Q: What does vdW-DF-C09 give for Bi4Sb2Se4S2Te3 (P-1) (remark: doubtful: it includes the strain energy of another functional's geometry)?
A: The Bi6Se4S2Te3–Sb6Se4S2Te3 mixing energy (P-1 endmembers as reference) is -4.475 meV/atom.